| Formula | Symmetry | System | Theory | Remark | Result |
|---|---|---|---|---|---|
| 3C-SiC | F-43m | Ti migration by the interstitial mechanism, path: the lowest for long-range travel, charge +4 | HSE06 | not checked against measurements | diffusion barrier 3.65 eV; activation volume for migration (positive when the barrier increases with pressure) 0.5 Å³; strain derivative of the migration barrier for biaxial strain in the (001) plane (tensile positive) -9 meV/%; lower limit over orientations of the slope of hopping barrier versus tensile strain, uniaxial loading along [110] -85 meV/%; largest (most positive) strain coefficient of the migration energy among orientations, under uniaxial tension along [110] 75 meV/% |
| MnP-type NiSi | Pnma | diffusion of the Ge_Si-V_Si complex, path: the lowest for long-range travel along one line | PBEsol | not checked against measurements | diffusion barrier 1.62 eV |